Calculated properties

According to DFT (r2SCAN), an O vacancy plus F close to the interface between SiO2 and a polar face of GaN (1.4 Å deep in a-SiO2 on N-face GaN (000-1), interface 2) (remark: one site in one model; one charge is only metastable; the same calculation in HSE06 missed its lab check) has a +1/0 CTL relative to the GaN VBM of 3.21 eV.
According to HISS, N-vacancy defect near the interface between Al2O3 and GaN(0001) (0.9 Å inside GaN from interface 2, Al2O3/GaN on the (000-1) N face) (remark: one site in one model; a metastable level in HSE06; the same calculation in HSE06 missed its lab check) has a +2/+1 CTL relative to the GaN VBM of 1.14 eV.
At the HISS level, a Ga vacancy near the interface of Al2SiO5 on GaN(0001) (3.5 Å into the GaN from interface 1, the Ga face, (0001), of GaN against Al2SiO5) (remark: one site in one model; the defect moves or rebonds away from this site; includes a wider rearrangement of the stack; an unsure charge correction; the same calculation in HSE06 missed its lab check) shows a +4/+3 CTL relative to the GaN VBM of 1.14 eV.
At the TASK level, V_N with F added near the fully strained Al0.25Ga0.75N/GaN(0001) interface (1.0 Å into the Al0.25Ga0.75N from interface 1, the Ga face, (0001), of GaN against Al0.25Ga0.75N) (remark: one site in one model; a metastable level in HSE06; the same calculation in HSE06 missed its lab check) shows a +2/+1 CTL relative to the GaN VBM of 2.79 eV and a +1/0 CTL relative to the GaN VBM of 2.23 eV.
At the DFT (r2SCAN) level, near-interface V_Ga, fully strained (pseudomorphic) Al0.5Ga0.5N on GaN(0001) (in GaN, 4.2 Å from interface 2 (GaN (000-1), N face, against Al0.5Ga0.5N), 4 N neighbours) (remark: one site in one model; one charge is only metastable; the defect moves or rebonds away from this site; a broken-symmetry spin state; the same calculation in HSE06 missed its lab check) shows a +2/+1 CTL relative to the GaN VBM of -0.06 eV.
According to hybrid DFT (HSE06), interstitial H near the interface of HfO2 on GaN(0001) (4.6 Å into the amorphous HfO2 from interface 2, the N face, (000-1), of GaN against HfO2, bonded to 1 O at charge +1, bonded to 3 Hf at charge -1) (remark: one site in one model; this method missed its lab check) has a +1/-1 CTL relative to the GaN VBM of 2.78 eV, a (+1/-1) charge transition level below the CBM of GaN of 0.43 eV, a (+1/-1) charge transition level above the VBM of amorphous HfO2 of 3.69 eV and a separation between the amorphous HfO2 conduction-band edge and the +1/-1 trap level, EC − Et of 1.86 eV.